Q: What does r²SCAN+rVV10 give for the etch step (*O)SiF3 + HF(g) + H2O(g) → *OH + H2O(g) + SiF4(g) (HF breaking the last Si-O back bond, with H2O as the proton's relay; once the site has reacted with 1 HF) on α-quartz SiO2(0001) with 9.7 F per nm² (1.44 nm² cell) (remark: the saddle covers only a later part of the step; charges from the smooth valence density)?
A: The net Bader charge on the Si atom involved in the reaction at the transition state is 3.31 e and the net Bader charge on the F atom involved in the reaction at the transition state is -0.84 e.